formula, space group, case, functional, remark, result
ordered SnS0.25Se0.5Te0.25, C2/m, -, PET-OMAD-S (machine-learned potential), -, B_0 50 GPa
K2HgSnSSe3, Cm, -, v2-sregTM, -, theoretical bandgap 0.77 eV
WNb5, Cmmm, -, PET-OMat-S (machine-learned potential), without LO-TO splitting, top zone-centre optical mode 194 cm^-1
LiLa2AuO2Se2, P-4m2, biaxially strained by +0.8% in the (001) plane, r2SCAN, -, strain perpendicular to the (001) plane -0.916 %
WPtCd, P4/nmm, +3% biaxial (001) strain at constant perpendicular cell length, HSE06, -, min. optical phonon freq. at Γ (imag. as negative) -32.97 cm^-1
pseudowollastonite-type strontium metasilicate, -, +3.6% biaxial (001) strain at constant perpendicular cell length, r2SCAN, -, theoretical minimum direct band gap 5.070 eV
BeZn2SeTe2, P6_3mc, -, PBEsol, -, Debye temperature Θ_D from the average sound velocity 264.8 K
ordered In0.5Ga0.5As0.25Sb0.25P0.5, Pm, pressure: 0.5 GPa, HSE06, -, theoretical bandgap 0.69 eV